We ran hybrid DFT (HSE06) on the point defect Mo_C in cubic diamond (C) (charge +1, spin 1/2, about C2v symmetry, nucleus: Mo with 12 C at 1.85 to 2.57 Å, part of the defect and with the most spin) (remark: transition-metal guests' couplings missed their lab check; the orbital term is left out, and may be large) and found that its principal ⁹⁵Mo hyperfine value (smallest in size) is 28.5 MHz, its principal ⁹⁵Mo hyperfine value (middle in size) is 29.5 MHz, its principal ⁹⁵Mo hyperfine value (largest in size) is 116 MHz and its core-polarization part of the isotropic ⁹⁵Mo hyperfine coupling is 15.1 MHz.